Calculated properties

Task: estimate the rev-vdW-DF2 result for the reaction Cu(P(CH3)3)(Cp)* → Cu(Cp)* + P(CH3)3* on Al-terminated θ-CuAl2(001) precovered with 2.7 CH3CH(CH2)CH3 per nm² (1.83 nm² of surface per periodic cell) (remark: this method missed its lab check on clean surfaces' barriers; the surface itself rearranges; the layer rearranges into a higher form than its reference, and a lower one may exist; the search may have missed a lower arrangement of the layer).
Answer: Ea,app (from the gas-phase reactant) -1.49 eV and transition-state energy relative to that on the clean surface, both referenced to the gas phase -0.07 eV